Computed values

According to PBE, w-BN (under biaxial strain of +1.6% in the (11-20) plane, other dimensions fixed) has a directional harmonic mean hole mass ⟨1/m_h*⟩⁻¹ of 0.687 m₀.

At the LDA (VWN) level, D019 Ti3Sn (P63/mmc) shows a density of states N(E) averaged over approximately E_F ± 0.2 eV of 1.065 states/eV per atom.

According to PBEsol, LiRuAl2 (Fm-3m) has a heat of formation of -0.5 eV per atom.

At the PBEsol level, AlScN2 (P4/mmm) shows a polycrystalline shear wave velocity of 6.525 km s⁻¹ and a θ_D from elastic constants of 996.9 K.